According to DFT-r2SCAN, AcBi₂O₄Br (P4/mmm, No. 123) has a calculated E_gap of 1.5 eV.

At the DFT-HSE06 level, Cs₂Na₂ZrTe₄ (C222, No. 21) shows a calculated E_gap of 2.5 eV.

According to DFT-HSE06, Ga₃SbSe₂Br₂ (Imm2, No. 44) has a calculated E_gap of 1.7 eV.

At the DFT-HSE06 level, Bi₂GeTeSe₃ (R3m, No. 160) shows a calculated E_gap of 1.1 eV.

According to r²SCAN+rVV10, Ta₃Si₂N₆ (P3̄m1, No. 164) has a calculated E_gap of 0.0 eV.

At the an optimally tuned hybrid with spin-orbit coupling level, AuScS₂ (R3̄m, No. 166) shows a calculated E_gap of 2.5 eV.

At the PBE0 level, Ca(OH)F (P2₁/m, No. 11) shows a calculated E_gap of 7.3 eV.

According to r²SCAN+rVV10, Mg(ClO₂)₂ (C2/m, No. 12) has a calculated E_gap of 2.1 eV.